Relaxed structures from a DFT study of interstitial O near the interface of Si4O5N2 on Si(001)

They can include metastable forms and reference structures, such as a clean host or a free molecule. Learned potentials proposed many of the starting structures, and made any amorphous part.

A periodic cell (H6N22O55Si154), relaxed in r2SCAN:
237
Lattice="11.5491 0 0 0 11.5491 0 -0.5436 -0.5228 28.8671" pbc="T T T"
O 10.909 7.283 0.167
O 0.393 11.345 0.297
O 3.302 11.319 0.324
Si 10.298 11.418 0.494
Si 9.296 3.839 0.571
O 5.15 6.015 0.595
Si 4.943 11.241 0.633
Si 2.192 3.553 0.654
Si 4.568 7.524 0.655
Si 5.196 3.278 0.83
Si 9.463 7.44 1.005
Si 2.267 7.58 1.012
Si 1.843 11.345 1.118
Si 9.555 1.784 1.809
O 5.544 8.062 1.846
Si 5.468 5.229 2.042
Si 1.782 5.519 2.019
Si 9.544 9.576 1.953
Si 5.48 1.449 2.136
Si 1.83 1.822 2.229
Si 9.369 5.51 2.231
Si 5.524 9.653 2.292
Si 1.81 9.416 2.374
Si 7.578 1.715 3.261
Si 11.346 1.855 3.408
Si 7.383 5.599 3.42
Si 11.395 5.553 3.426
Si 7.61 9.647 3.386
Si 3.638 5.553 3.502
Si 11.329 9.451 3.507
Si 3.688 1.719 3.627
Si 3.676 9.559 3.739
Si 7.488 3.643 4.734
Si 7.489 7.605 4.702
Si 7.574 -0.071 4.814
Si 11.344 7.495 4.807
Si 11.352 11.444 4.777
Si 3.688 3.68 4.913
Si 11.369 3.697 4.857
Si 3.684 7.505 4.869
Si 3.628 11.444 5.047
Si 9.397 7.528 6.133
Si 9.467 -0.11 6.189
Si 1.735 3.678 6.235
Si 5.633 3.666 6.212
Si 9.405 3.695 6.161
Si 1.722 7.529 6.182
Si 5.627 7.549 6.176
Si 1.654 11.433 6.248
Si 5.645 11.422 6.212
Si 5.636 5.622 7.546
Si 9.407 5.625 7.537
Si 1.693 9.473 7.527
Si 5.599 9.477 7.536
Si 9.433 9.475 7.504
Si 1.712 1.776 7.61
Si 5.614 1.759 7.588
Si 9.444 1.788 7.568
Si 1.732 5.624 7.574
Si 3.669 1.747 8.917
Si 7.524 1.755 8.938
Si 3.686 5.63 8.91
Si 7.52 5.628 8.943
Si 11.342 5.63 8.923
Si 3.634 9.494 8.857
Si 7.517 9.487 8.89
Si 11.345 9.483 8.899
Si 11.353 1.776 8.957
Si 3.645 7.598 10.241
Si -0.187 -0.165 10.31
Si 3.648 -0.176 10.277
Si 7.506 -0.171 10.306
Si -0.187 3.694 10.29
Si 3.674 3.673 10.254
Si 7.504 3.68 10.268
Si -0.186 7.586 10.268
Si 7.511 7.588 10.264
Si 9.419 3.643 11.606
Si 1.761 3.654 11.629
Si 5.583 3.69 11.628
Si 1.739 7.558 11.649
Si 9.44 7.619 11.61
Si 5.565 7.67 11.596
Si 1.756 -0.179 11.683
Si 5.553 -0.16 11.656
Si 9.434 -0.174 11.669
Si 9.447 5.627 12.809
Si 5.513 5.71 12.837
Si 9.399 1.743 13.025
Si 5.542 1.76 13.013
Si 1.747 5.583 12.953
Si 1.735 1.75 13.051
Si 1.799 9.456 13.082
Si 5.617 9.528 13.106
Si 9.45 9.486 13.085
Si 7.493 5.794 14.027
Si -0.248 5.435 14.197
Si 3.681 5.687 14.317
Si -0.224 1.634 14.383
Si 7.454 1.731 14.386
Si 3.657 1.815 14.442
Si -0.146 9.38 14.419
Si 3.719 9.472 14.519
Si 7.555 9.63 14.522
Si 7.219 3.882 15.253
Si -0.1 7.309 15.548
Si 7.543 7.549 15.593
Si 11.015 3.552 15.667
Si 3.618 3.818 15.749
Si -0.179 -0.262 15.814
Si 3.737 -0.097 15.822
Si 3.756 7.502 15.873
Si 7.619 -0.005 16.07
Si 8.93 3.859 16.706
Si 5.592 4.463 16.811
Si 9.499 7.054 16.777
O 0.488 3.783 16.936
Si 1.755 0.187 17.031
H 1.758 1.681 17.033
Si 5.792 6.808 16.95
Si 1.739 6.917 16.975
Si 5.575 -0.036 17.329
Si 1.931 4.461 17.267
N 9.288 5.393 17.41
Si 9.691 -0.038 17.481
O 8.254 2.728 17.754
O 1.372 7.934 18.224
O 5.357 10.107 18.214
O 6.024 3.954 18.35
N 9.786 7.606 18.416
O 10.262 1.126 18.526
N 5.638 1.339 18.462
O 6.294 6.974 18.509
O 9.496 10.223 18.454
Si 6.876 2.595 18.619
O 2.338 3.821 18.711
Si 9.713 5.972 18.946
Si 1.866 -0.034 19.371
Si 9.408 8.923 19.415
O 11.151 5.43 19.469
N 3.574 -0.107 19.645
O 3.426 8.665 19.593
Si 4.439 9.935 19.569
Si 1.811 8.402 19.704
Si 4.563 1.303 19.853
N 1.087 1.539 19.935
Si 7.153 7.049 19.886
Si 10.905 1.362 20.02
N 7.822 8.649 20.012
O 7.409 2.318 20.115
Si 2.01 3.063 20.114
N 8.494 5.902 20.124
N 1.203 10.017 20.078
N 3.527 2.487 20.692
O 1.355 7.111 20.67
O 7.606 -0.318 20.791
Si 0.452 5.706 20.831
O 10.384 9.05 20.76
O 5.441 9.7 20.815
O 10.645 0.036 20.905
O 10.175 2.535 20.879
H 6.157 6.826 20.934
O 1.334 4.304 21.024
Si 7.046 9.734 21.066
Si 7.093 1.164 21.237
Si -0.094 10.22 21.188
N 5.419 1.108 21.387
Si 9.019 5.639 21.734
N 10.751 5.875 22.035
Si 3.938 1.548 22.145
H 2.999 0.423 22.153
O 8.637 4.149 22.235
Si 9.29 2.675 22.256
O 8.056 1.63 22.447
O 8.098 6.686 22.559
O 7.34 9.266 22.604
O 0.528 10.383 22.689
Si 7.237 7.814 23.321
O 5.646 7.435 23.37
O 10.219 2.45 23.551
O 3.976 2.022 23.701
H 1.259 4.731 23.735
Si 10.96 6.16 23.726
O 10.797 7.744 24.078
Si 1.004 10.888 24.183
H 7.072 4.379 24.333
N 0.86 5.459 24.315
O 3.23 8.091 24.341
O 2.512 -0.077 24.404
O 9.647 5.53 24.463
O 0.059 0.555 24.658
Si 4.711 7.511 24.69
Si 10.489 1.675 24.941
N 7.839 7.745 24.925
Si 3.582 1.019 24.959
N 0.878 9.478 25.138
N 7.109 4.946 25.169
Si 8.384 6.079 25.321
O 4.602 6.023 25.369
Si 10.904 8.752 25.351
O 9.792 9.918 25.432
O 4.911 0.243 25.454
O 9.198 0.927 25.578
Si 2.2 8.499 25.55
N 5.382 8.613 25.83
O 10.984 2.793 25.984
Si 1.35 5.546 25.969
Si 7.064 8.826 26.04
N 7.276 10.549 26.031
O 3.027 1.936 26.169
Si 5.731 5.139 26.166
O 1.813 7.073 26.221
Si 8.901 11.023 26.235
O 2.477 4.462 26.393
Si 5.939 -0.093 26.677
O 10.875 7.913 26.728
O 2.964 9.376 26.662
N 5.096 3.667 26.796
N 8.868 6.147 26.947
Si 3.402 3.285 27.025
N 0.007 5.256 27.014
Si 4.457 9.093 27.181
O 6.492 1.291 27.316
Si -0.396 3.617 27.355
O 6.29 6.029 27.416
Si 10.456 6.507 27.43
O 7.458 8.375 27.558
O 9.232 11.032 27.827
Si 6.079 2.75 27.932
N 5.108 10.523 27.9
Si 7.623 6.787 27.95
O 0.727 2.826 28.194
O 4.374 7.877 28.225
O 9.898 3.601 28.34
O 7.435 3.447 28.471
H 1.205 7.306 28.525
N 3.19 2.991 28.74

A periodic cell (H6N22O55Si154, charge -2), relaxed in r2SCAN:
237
Lattice="11.5491 0 0 0 11.5491 0 -0.5436 -0.5228 28.8671" pbc="T T T"
O 10.917 7.29 0.161
O 0.408 11.337 0.251
O 3.302 11.315 0.287
Si 10.316 11.415 0.491
Si 9.3 3.83 0.565
O 5.143 6.012 0.571
Si 4.568 7.523 0.634
Si 4.943 11.248 0.618
Si 2.207 3.551 0.655
Si 5.201 3.271 0.825
Si 9.473 7.445 1.012
Si 2.272 7.577 1.006
Si 1.848 11.343 1.096
Si 9.558 1.775 1.795
O 5.567 8.072 1.794
Si 5.468 5.226 2.024
Si 1.789 5.513 2.011
Si 9.551 9.582 1.95
Si 5.483 1.442 2.123
Si 1.833 1.816 2.213
Si 9.373 5.504 2.218
Si 5.537 9.656 2.268
Si 1.815 9.418 2.361
Si 7.581 1.716 3.24
Si 11.35 1.845 3.394
Si 7.381 5.597 3.401
Si 11.397 5.551 3.414
Si 7.615 9.644 3.374
Si 3.644 5.55 3.491
Si 11.337 9.448 3.503
Si 3.691 1.717 3.613
Si 3.688 9.555 3.718
Si 7.474 3.641 4.723
Si 7.49 7.6 4.694
Si 7.578 -0.071 4.802
Si 11.362 3.693 4.844
Si 11.343 7.489 4.805
Si 11.357 11.438 4.777
Si 3.683 3.677 4.904
Si 3.684 7.505 4.864
Si 3.636 11.437 5.035
Si 9.394 3.693 6.146
Si 9.394 7.522 6.125
Si 1.727 3.677 6.224
Si 5.626 3.673 6.207
Si 1.722 7.529 6.178
Si 5.628 7.551 6.171
Si 1.662 11.421 6.244
Si 5.65 11.421 6.207
Si 9.466 11.432 6.181
Si 5.622 5.622 7.538
Si 9.403 5.621 7.522
Si 1.695 9.463 7.529
Si 5.601 9.476 7.535
Si 9.422 9.467 7.488
Si 1.705 1.774 7.598
Si 5.605 1.763 7.577
Si 9.432 1.787 7.551
Si 1.723 5.621 7.562
Si 3.659 1.748 8.909
Si 7.515 1.756 8.928
Si 11.338 1.773 8.941
Si 3.675 5.633 8.907
Si 7.513 5.63 8.932
Si 11.334 5.627 8.913
Si 3.636 9.487 8.866
Si 7.521 9.487 8.895
Si 11.33 9.474 8.886
Si 3.66 3.675 10.249
Si 3.638 -0.174 10.275
Si 7.493 -0.166 10.307
Si 11.333 -0.173 10.288
Si 7.497 3.68 10.26
Si 11.351 3.694 10.28
Si 3.64 7.588 10.255
Si 7.509 7.583 10.268
Si 11.349 7.582 10.264
Si 1.722 -0.196 11.647
Si 9.41 3.648 11.605
Si 1.743 3.654 11.617
Si 5.574 3.687 11.614
Si 1.723 7.563 11.638
Si 9.436 7.612 11.617
Si 5.565 7.661 11.601
Si 5.54 -0.16 11.656
Si 9.421 -0.154 11.669
Si 9.438 5.621 12.835
Si 5.515 5.694 12.836
Si 1.726 5.59 12.941
Si 1.687 1.726 13.005
Si 5.525 1.763 13.004
Si 9.399 1.762 13.044
Si 1.786 9.461 13.069
Si 5.59 9.526 13.111
Si 9.421 9.5 13.068
Si 7.477 5.775 14.061
Si -0.245 5.457 14.231
Si 3.67 5.673 14.293
Si -0.222 1.702 14.423
Si 7.443 1.739 14.384
Si 3.598 1.784 14.373
Si -0.172 9.433 14.386
Si 3.69 9.459 14.543
Si 7.534 9.634 14.519
Si 7.294 3.863 15.315
Si -0.155 7.382 15.515
Si 3.322 3.775 15.631
Si 7.499 7.558 15.598
Si -0.19 -0.233 15.808
Si 3.738 -0.08 15.818
Si 11.209 3.619 15.793
Si 3.706 7.452 15.879
Si 7.632 -0.004 16.045
Si 9.063 3.865 16.724
Si 9.463 7.096 16.763
O 4.387 3.718 16.904
Si 1.637 6.887 16.92
Si 1.748 0.198 17.019
Si 1.524 4.402 17.042
Si 5.812 4.5 17.009
Si 5.77 6.839 16.992
H 1.714 1.696 17.05
Si 5.611 0.017 17.301
N 9.282 5.434 17.414
Si 9.691 -0.024 17.478
O 8.396 2.708 17.764
O 1.359 7.874 18.226
O 5.406 10.169 18.219
N 5.719 1.401 18.443
N 9.755 7.65 18.41
O 1.906 3.727 18.515
O 6.338 4.056 18.523
O 9.46 10.26 18.484
O 10.286 1.11 18.551
Si 7.03 2.592 18.649
O 6.259 7.083 18.556
Si 9.701 6.022 18.938
Si 1.873 -0.021 19.351
Si 9.394 8.951 19.426
O 11.137 5.475 19.462
O 3.431 8.71 19.534
Si 4.453 9.981 19.541
N 3.596 -0.055 19.608
Si 1.823 8.405 19.67
Si 4.58 1.377 19.772
Si 7.148 7.081 19.909
Si 10.898 1.332 20.049
N 1.072 1.506 19.968
Si 1.93 3.07 19.998
O 7.547 2.245 20.13
N 8.496 5.939 20.129
N 7.823 8.674 20.061
N 1.216 10.021 20.056
N 3.503 2.571 20.546
O 1.377 7.131 20.674
Si 0.462 5.73 20.808
O 10.404 9.036 20.753
O 5.417 9.724 20.819
O 7.581 -0.315 20.889
O 10.628 0.01 20.937
O 10.187 2.514 20.915
O 1.349 4.328 20.96
H 6.169 6.834 20.969
Si 7.018 9.739 21.104
Si -0.077 10.207 21.176
N 5.402 1.226 21.336
Si 7.086 1.181 21.274
Si 9.032 5.654 21.726
N 10.766 5.881 22.029
H 2.927 0.554 22.061
Si 3.897 1.652 22.052
O 8.646 4.163 22.224
Si 9.279 2.681 22.272
O 8.02 1.667 22.504
O 8.117 6.693 22.568
O 7.292 9.259 22.641
O 0.56 10.368 22.672
Si 7.229 7.796 23.331
O 5.645 7.391 23.371
O 3.958 2.066 23.633
O 10.209 2.464 23.567
H 1.265 4.729 23.732
Si 10.97 6.163 23.719
O 10.809 7.748 24.07
Si 1.023 10.893 24.159
O 2.531 -0.06 24.348
H 7.09 4.366 24.341
N 0.87 5.461 24.307
O 3.233 8.077 24.328
O 9.659 5.534 24.462
O 0.07 0.557 24.628
Si 4.712 7.498 24.69
Si 3.596 1.05 24.898
Si 10.501 1.673 24.942
N 7.84 7.739 24.928
N 0.888 9.486 25.122
N 7.118 4.947 25.167
Si 8.394 6.08 25.325
Si 10.914 8.758 25.342
O 4.927 0.276 25.4
O 4.605 6.016 25.378
O 9.796 9.918 25.419
Si 2.204 8.499 25.534
O 9.215 0.922 25.581
N 5.383 8.616 25.81
O 11.009 2.787 25.981
Si 1.356 5.546 25.966
Si 7.063 8.828 26.035
N 7.277 10.55 26.009
O 3.036 1.955 26.114
Si 5.742 5.135 26.171
O 1.815 7.077 26.208
Si 8.904 11.018 26.234
O 2.487 4.468 26.385
Si 5.935 -0.084 26.644
O 2.969 9.388 26.631
O 10.887 7.917 26.717
N 5.105 3.664 26.785
N 8.879 6.156 26.945
Si 3.41 3.283 27.013
N 0.01 5.258 27.003
Si 4.457 9.099 27.165
O 6.498 1.294 27.282
Si -0.386 3.617 27.355
O 6.305 6.033 27.411
Si 10.467 6.512 27.429
O 7.455 8.38 27.551
O 9.231 11.014 27.82
Si 6.085 2.743 27.929
N 5.103 10.535 27.866
Si 7.635 6.795 27.956
O 0.744 2.835 28.184
O 4.36 7.868 28.186
O 9.897 3.594 28.319
O 7.448 3.441 28.444
H 1.211 7.303 28.517
N 3.2 2.975 28.717

A periodic cell (H6N22O55Si154), relaxed in HSE06:
237
Lattice="11.5491 0 0 0 11.5491 0 -0.5436 -0.5228 28.8671" pbc="T T T"
O 10.91 7.277 0.149
O 0.388 11.348 0.318
O 3.297 11.315 0.335
Si 10.296 11.411 0.512
Si 9.296 3.828 0.573
O 5.152 6.027 0.607
Si 4.937 11.241 0.628
Si 2.197 3.561 0.654
Si 4.57 7.532 0.672
Si 5.185 3.289 0.825
Si 9.47 7.437 0.989
Si 2.269 7.581 1.03
Si 1.841 11.348 1.128
Si 9.56 1.782 1.822
O 5.543 8.069 1.861
Si 5.465 5.235 2.046
Si 1.792 5.519 2.031
Si 9.55 9.568 1.961
Si 5.477 1.456 2.129
Si 1.839 1.827 2.232
Si 9.372 5.511 2.224
Si 5.525 9.661 2.297
Si 1.812 9.42 2.385
Si 7.577 1.717 3.26
Si 11.354 1.857 3.413
Si 7.387 5.601 3.419
Si 11.397 5.554 3.425
Si 7.614 9.648 3.389
Si 3.642 5.559 3.51
Si 11.332 9.45 3.517
Si 3.695 1.722 3.631
Si 3.68 9.566 3.746
Si 7.491 3.645 4.731
Si 7.493 7.607 4.703
Si 7.578 -0.069 4.815
Si 11.349 7.492 4.809
Si 11.358 11.446 4.78
Si 3.693 3.685 4.913
Si 11.373 3.702 4.857
Si 3.691 7.511 4.875
Si 3.635 11.449 5.054
Si 9.402 7.528 6.131
Si 9.472 -0.106 6.189
Si 1.74 3.683 6.232
Si 5.638 3.673 6.209
Si 9.409 3.7 6.156
Si 1.727 7.53 6.184
Si 5.634 7.554 6.18
Si 5.654 11.425 6.219
Si 1.659 -0.114 6.252
Si 5.641 5.625 7.547
Si 9.412 5.627 7.535
Si 1.702 9.473 7.528
Si 5.612 9.479 7.545
Si 9.44 9.475 7.499
Si 1.715 1.783 7.606
Si 5.618 1.771 7.584
Si 9.449 1.797 7.562
Si 1.738 5.627 7.575
Si 3.671 1.759 8.911
Si 7.529 1.772 8.928
Si 3.691 5.634 8.91
Si 7.526 5.63 8.941
Si 11.347 5.632 8.92
Si 3.642 9.495 8.861
Si 7.535 9.484 8.896
Si 11.35 9.485 8.894
Si 11.356 1.785 8.951
Si 3.652 7.598 10.246
Si -0.184 -0.158 10.296
Si 3.652 -0.164 10.266
Si 7.518 -0.153 10.282
Si -0.182 3.7 10.29
Si 3.677 3.68 10.255
Si 7.515 3.688 10.272
Si -0.181 7.589 10.265
Si 7.525 7.578 10.272
Si 5.57 -0.154 11.624
Si 9.436 -0.144 11.649
Si 1.764 3.666 11.632
Si 5.59 3.691 11.624
Si 9.431 3.652 11.614
Si 1.739 7.563 11.648
Si 9.456 7.605 11.621
Si 5.575 7.66 11.599
Si 1.755 -0.164 11.666
Si 9.488 5.617 12.848
Si 5.521 5.7 12.847
Si 5.567 1.75 12.99
Si 1.739 1.757 13.045
Si 9.43 1.757 13.035
Si 1.749 5.594 12.964
Si 9.416 9.513 13.037
Si 1.793 9.474 13.059
Si 5.621 9.542 13.074
Si 7.508 5.781 14.025
Si -0.207 5.442 14.27
Si 3.679 5.682 14.32
Si -0.19 9.453 14.342
Si -0.199 1.696 14.415
Si 7.472 1.722 14.368
Si 3.681 1.796 14.402
Si 3.726 9.494 14.477
Si 7.542 9.634 14.503
Si 7.324 3.862 15.261
Si -0.19 7.423 15.479
Si 7.508 7.55 15.572
Si 3.649 3.77 15.711
Si -0.201 -0.241 15.795
Si 3.722 -0.096 15.808
Si -0.286 3.576 15.824
Si 3.761 7.538 15.827
Si 7.607 -0.01 16.054
Si 9.05 3.853 16.73
Si 5.63 4.447 16.782
Si 9.456 7.086 16.764
Si 5.771 6.802 16.939
Si 1.663 7.223 16.855
Si 1.727 0.146 17.025
H 1.681 1.642 16.959
Si 1.732 4.095 17.059
Si 5.559 -0.034 17.313
N 9.259 5.427 17.386
O 1.69 5.69 17.405
Si 9.673 -0.045 17.475
O 8.286 2.748 17.756
O 1.351 8.199 18.123
O 5.34 10.117 18.203
O 6.037 3.947 18.326
N 5.633 1.346 18.433
N 9.751 7.618 18.405
O 9.47 10.215 18.438
O 10.24 1.096 18.545
O 2.034 3.438 18.515
O 6.277 6.984 18.494
Si 6.891 2.592 18.595
Si 9.659 5.99 18.929
Si 1.832 -0.046 19.386
O 11.062 5.385 19.449
Si 9.383 8.928 19.412
N 3.551 -0.099 19.612
O 3.404 8.677 19.588
Si 4.418 9.946 19.554
Si 1.785 8.443 19.656
Si 4.535 1.316 19.806
Si 7.122 7.07 19.878
N 1.023 1.447 20.01
N 7.797 8.667 20.01
Si 10.847 1.297 20.056
O 7.403 2.308 20.094
Si 1.919 2.979 20.056
N 8.455 5.922 20.116
N 1.186 10.029 20.108
O 1.312 7.102 20.529
N 3.473 2.492 20.62
O 10.378 9.021 20.743
O 7.564 -0.306 20.818
Si 0.424 5.697 20.751
O 5.413 9.714 20.803
O 10.557 -0.022 20.932
O 10.141 2.485 20.906
O 1.326 4.303 20.896
H 6.12 6.855 20.925
Si 7.014 9.743 21.067
Si 7.052 1.182 21.228
Si -0.124 10.199 21.203
N 5.377 1.15 21.343
Si 9.013 5.652 21.716
N 10.757 5.887 22.002
H 2.95 0.451 22.113
Si 3.893 1.572 22.095
O 8.645 4.161 22.216
Si 9.25 2.671 22.269
O 7.984 1.666 22.453
O 8.09 6.694 22.547
O 7.305 9.262 22.598
O 0.5 10.372 22.698
Si 7.218 7.81 23.311
O 5.632 7.427 23.367
O 10.16 2.432 23.573
O 3.956 2.023 23.659
H 1.277 4.761 23.709
Si 10.959 6.171 23.698
O 10.8 7.751 24.064
Si 0.994 10.888 24.18
H 7.072 4.378 24.327
N 0.849 5.46 24.299
O 3.225 8.079 24.345
O 2.497 -0.064 24.38
O 9.642 5.548 24.432
O 0.044 0.55 24.651
Si 4.706 7.504 24.692
Si 3.578 1.026 24.927
N 7.823 7.745 24.913
Si 10.471 1.659 24.953
N 0.879 9.476 25.135
N 7.113 4.947 25.159
Si 8.383 6.087 25.301
Si 10.905 8.747 25.346
O 4.9 0.243 25.431
O 4.61 6.018 25.369
Si 2.194 8.488 25.549
O 9.784 9.901 25.454
O 9.197 0.906 25.608
N 5.372 8.608 25.831
O 10.978 2.772 25.994
Si 1.341 5.537 25.954
Si 7.052 8.822 26.035
N 7.265 10.543 26.036
O 3.042 1.947 26.141
Si 5.741 5.137 26.162
O 1.807 7.061 26.213
Si 8.893 11.004 26.257
O 2.472 4.459 26.376
Si 5.919 -0.097 26.662
O 10.889 7.897 26.713
O 2.956 9.356 26.665
N 5.099 3.671 26.794
N 8.872 6.152 26.925
Si 3.403 3.289 27.01
N 0 5.242 26.998
Si 4.45 9.087 27.184
O 6.461 1.287 27.306
Si -0.404 3.609 27.355
O 6.302 6.019 27.414
Si 10.459 6.499 27.415
O 7.455 8.368 27.546
O 9.219 11.008 27.849
Si 6.07 2.745 27.929
Si 7.633 6.785 27.933
N 5.091 10.524 27.891
O 0.716 2.834 28.21
O 4.375 7.886 28.243
O 9.888 3.598 28.335
O 7.431 3.413 28.484
H 1.21 7.29 28.539
N 3.186 2.999 28.726

A periodic cell (H6N22O55Si154, charge -1, net moment 1 μB), relaxed in HSE06:
237
Lattice="11.5491 0 0 0 11.5491 0 -0.5436 -0.5228 28.8671" pbc="T T T"
O 10.907 7.283 0.165
O 0.377 11.347 0.321
O 3.29 11.315 0.338
Si 10.285 11.413 0.522
Si 2.19 3.561 0.646
Si 9.295 3.831 0.566
O 5.138 6.029 0.603
Si 4.933 11.249 0.616
Si 4.565 7.539 0.663
Si 5.175 3.286 0.817
Si 9.463 7.445 0.994
Si 2.266 7.579 1.033
Si 1.832 11.347 1.128
Si 9.559 1.786 1.825
O 5.549 8.073 1.846
Si 5.456 5.233 2.039
Si 1.79 5.515 2.032
Si 9.548 9.569 1.972
Si 5.474 1.457 2.125
Si 1.833 1.827 2.229
Si 9.369 5.511 2.221
Si 5.526 9.664 2.285
Si 1.807 9.418 2.386
Si 7.573 1.712 3.261
Si 11.351 1.853 3.417
Si 11.393 5.549 3.427
Si 7.382 5.592 3.416
Si 7.608 9.643 3.392
Si 3.64 5.552 3.511
Si 11.33 9.445 3.523
Si 3.691 1.717 3.626
Si 3.682 9.561 3.738
Si 7.488 3.637 4.734
Si 7.49 7.598 4.702
Si 7.575 -0.074 4.817
Si 11.348 7.486 4.814
Si 11.357 11.44 4.786
Si 3.694 3.675 4.915
Si 11.372 3.695 4.862
Si 3.689 7.505 4.87
Si 3.635 11.442 5.049
Si 9.398 7.52 6.136
Si 1.741 3.672 6.235
Si 5.637 3.657 6.215
Si 9.406 3.688 6.162
Si 1.729 7.522 6.185
Si 5.631 7.54 6.178
Si 5.651 11.415 6.218
Si 9.47 11.433 6.193
Si 1.662 11.425 6.252
Si 5.64 5.613 7.548
Si 9.412 5.616 7.538
Si 1.705 9.463 7.53
Si 5.605 9.465 7.54
Si 9.436 9.466 7.509
Si 1.72 1.769 7.61
Si 5.62 1.752 7.593
Si 9.448 1.782 7.571
Si 1.741 5.616 7.575
Si 3.675 1.736 8.92
Si 7.53 1.746 8.942
Si 3.692 5.618 8.913
Si 7.525 5.616 8.943
Si 11.35 5.619 8.921
Si 3.644 9.48 8.867
Si 7.52 9.471 8.898
Si 11.356 9.473 8.896
Si 11.361 1.765 8.955
Si -0.175 -0.177 10.306
Si 3.657 -0.186 10.283
Si 7.506 -0.181 10.306
Si -0.176 3.683 10.287
Si 3.681 3.662 10.256
Si 7.514 3.671 10.272
Si -0.172 7.575 10.265
Si 3.656 7.58 10.251
Si 7.522 7.567 10.272
Si 1.769 3.642 11.631
Si 9.434 3.627 11.604
Si 5.59 3.676 11.627
Si 5.577 7.645 11.608
Si 9.459 7.597 11.609
Si 1.764 -0.191 11.687
Si 5.559 -0.162 11.669
Si 9.441 -0.197 11.652
Si 1.746 7.541 11.655
Si 9.491 5.606 12.815
Si 5.523 5.68 12.852
Si 9.408 1.718 13.004
Si 5.541 1.764 13.03
Si 1.764 5.566 12.963
Si 1.741 1.739 13.054
Si 1.802 9.441 13.083
Si 5.628 9.512 13.101
Si 9.455 9.469 13.072
Si 7.526 5.769 14.008
Si -0.208 5.397 14.236
Si 3.688 5.666 14.337
Si -0.225 1.601 14.367
Si 7.476 1.709 14.371
Si -0.151 9.373 14.412
Si 3.65 1.814 14.466
Si 3.728 9.467 14.508
Si 7.565 9.617 14.511
Si 7.361 3.859 15.25
Si -0.109 7.301 15.54
Si 7.55 7.524 15.563
Si 11.152 3.503 15.68
Si -0.178 -0.277 15.812
Si 3.715 -0.109 15.814
Si 3.644 3.817 15.796
Si 3.761 7.497 15.864
Si 7.622 -0.02 16.053
Si 9.065 3.824 16.75
Si 5.683 4.453 16.763
Si 9.49 7.028 16.771
Si 5.807 6.798 16.934
Si 1.743 0.15 17.043
H 1.711 1.648 16.971
Si 1.724 6.939 16.961
Si 5.565 -0.03 17.3
N 9.331 5.375 17.43
Si 9.678 -0.053 17.483
Si 2.345 4.687 17.608
O 8.287 2.708 17.728
O 1.358 7.919 18.218
O 5.374 10.133 18.204
O 6.096 3.961 18.298
N 5.627 1.363 18.397
N 9.728 7.609 18.388
O 9.449 10.18 18.398
O 10.17 1.08 18.549
O 1.497 3.561 18.498
O 6.338 6.979 18.474
Si 6.897 2.584 18.582
O 3.302 4.948 18.973
Si 9.717 5.998 18.961
Si 1.8 -0.058 19.399
Si 9.386 8.92 19.406
O 11.16 5.535 19.515
O 3.422 8.699 19.519
Si 4.421 9.976 19.541
N 3.552 -0.082 19.596
Si 1.815 8.435 19.679
Si 4.504 1.351 19.758
Si 2.429 3.814 19.871
Si 7.152 7.066 19.874
N 0.984 1.235 20.012
N 7.8 8.671 20.018
Si 10.889 1.22 20.056
O 7.378 2.317 20.089
N 8.497 5.93 20.134
N 1.185 9.976 20.068
N 3.52 2.64 20.512
O 1.337 7.25 20.721
O 10.395 8.968 20.716
O 7.501 -0.289 20.825
O 5.398 9.697 20.801
O 10.428 -0.102 20.917
O 10.134 2.419 20.903
Si 0.468 5.859 20.855
H 6.142 6.829 20.908
O 1.544 4.621 21.017
Si 6.997 9.747 21.062
Si 6.996 1.204 21.228
Si -0.132 10.198 21.151
N 5.315 1.189 21.324
Si 9.027 5.647 21.735
H 2.799 0.669 22.03
Si 3.828 1.703 22.024
N 10.753 5.921 22.055
Si 9.246 2.637 22.238
O 8.676 4.15 22.213
O 7.934 1.687 22.452
O 8.079 6.666 22.576
O 7.294 9.255 22.596
O 0.499 10.379 22.662
Si 7.211 7.806 23.305
O 5.623 7.419 23.369
O 3.94 2.084 23.619
O 10.123 2.41 23.575
H 1.343 4.874 23.683
Si 10.946 6.178 23.739
O 10.768 7.753 24.118
Si 0.99 10.9 24.129
O 2.496 -0.037 24.33
N 0.844 5.473 24.325
O 3.217 8.081 24.343
H 7.089 4.365 24.361
O 9.641 5.537 24.474
O 0.037 0.543 24.652
Si 4.699 7.511 24.688
Si 3.57 1.065 24.868
Si 10.468 1.658 24.945
N 7.806 7.752 24.917
N 0.877 9.495 25.116
N 7.111 4.955 25.18
Si 8.376 6.101 25.311
O 4.889 0.279 25.402
O 4.605 6.031 25.383
Si 10.908 8.771 25.37
Si 2.185 8.504 25.54
O 9.774 9.91 25.487
O 9.203 0.92 25.643
N 5.361 8.622 25.825
O 10.985 2.781 25.981
Si 1.341 5.557 25.967
Si 7.041 8.838 26.029
N 7.252 10.56 26.03
O 3.036 1.972 26.105
Si 5.737 5.151 26.172
O 1.809 7.082 26.229
Si 8.88 11.018 26.271
O 2.471 4.484 26.403
Si 5.899 -0.076 26.634
O 2.945 9.376 26.656
N 5.093 3.684 26.8
O 10.905 7.932 26.752
N 8.87 6.187 26.936
Si 3.397 3.294 26.999
N -0.008 5.26 27.004
Si 4.437 9.102 27.173
O 6.45 1.298 27.294
Si -0.413 3.62 27.339
O 6.298 6.032 27.428
Si 10.458 6.524 27.425
O 7.434 8.39 27.549
Si 6.062 2.751 27.925
Si 7.626 6.811 27.937
N 5.075 10.545 27.874
O 9.187 11.009 27.87
O 0.699 2.847 28.21
O 4.359 7.904 28.239
O 9.872 3.599 28.315
O 7.418 3.415 28.496
H 1.206 7.286 28.543
N 3.177 2.986 28.717
